DFT results

low quartz (SiO<sub>2</sub>), H in an interstitial position, charge 0, spin 1/2, about C2 symmetry, nucleus: O with 2 Si at 1.61 to 1.62 Å, 2.42 Å from the atom with the most spin, mean of 2 alike by r2SCAN on HSE06 geometries (remark: this charge is never the stable one) => quadrupolar coupling constant χ of oxygen-17 -5.23 MHz, atomic spin population (Voronoi partitioning) 0.026 electrons
corundum (Al<sub>2</sub>O<sub>3</sub>), Ge substituting for Al, charge 0, spin 1/2, about C3 symmetry, nucleus: O with 3 Al at 1.84 to 1.96 Å and 1 Ge at 1.97 Å, 1.97 Å from the atom with the most spin, mean of 3 alike by r2SCAN on HSE06 geometries (remark: this charge is never the stable one) => quadrupolar coupling constant χ of oxygen-17 2.51 MHz, atomic spin population (Voronoi partitioning) 0.123 electrons